r2SCAN predicts that Mg₅CaNaKSi₈O₂₂F₂ (C2, #5) has a cell volume per atom of 11.4 Å3/atom.
r2SCAN gives Zn₂AgPt (P4/mmm, #123) a cell volume per atom of 14.9 Å3/atom.
r2SCAN gives V6WMo (Amm2) a cell volume per atom of 13.9 Å3/atom.
r2SCAN+U gives CrAgLi₂Cl₆ (R3, #146) a cell volume per atom of 20.3 Å3/atom.
r2SCAN+rVV10 gives In₂La₅Se₂ (Cmce, #64) a cell volume per atom of 30.0 Å3/atom.
r2SCAN gives InRh₃Y₂ (P3̄m1, #164) a cell volume per atom of 18.6 Å3/atom.
r2SCAN gives RhV₄ (C2/m, #12) a cell volume per atom of 13.2 Å3/atom.
r2SCAN+U predicts that FeGeMoO₆ (P4₂nm, #102) has a cell volume per atom of 10.3 Å3/atom.
r2SCAN predicts that SrRaN₄ (C2, #5) has a cell volume per atom of 17.9 Å3/atom.
r2SCAN predicts that In₂PdMg₇ (C2/c, #15) has a cell volume per atom of 21.7 Å3/atom.
r2SCAN gives Ti₂ZrSb (Cmcm, #63) a cell volume per atom of 20.0 Å3/atom.
r2SCAN gives GaNa₂Rb₃F₉ (P3̄m1, #164) a cell volume per atom of 15.3 Å3/atom.